Computed values

compound & space group & method & ratio of the highest to the lowest resistivity by direction in r2SCAN & phonon-limited resistivity at 77 K by Ziman's formula [μΩ cm] \\
\hline
cubic YbRhH3 & Pm-3m & r2SCAN & 1 & 0.32 \\